Computed values

| compound | space group | system | theory | smallest-magnitude principal value of the ¹⁴N hyperfine tensor [MHz] | ¹⁴N A-tensor eigenvalue of intermediate magnitude [MHz] | largest-magnitude principal value of the ¹⁴N hyperfine tensor [MHz] | core spin-polarisation contribution to the ¹⁴N Fermi contact term [MHz] |
|---|---|---|---|---|---|---|---|
| wurtzite AlN | P63mc | C on N's site next to Si on Al's site, charge +1, spin 1/2, about Cs symmetry, nucleus: N with 4 Al at 1.88 to 1.91 Å, 3.02 Å from the atom with the most spin, mean of 2 alike | HSE06 | 2.01 | 2.05 | 10.3 | -2.63 |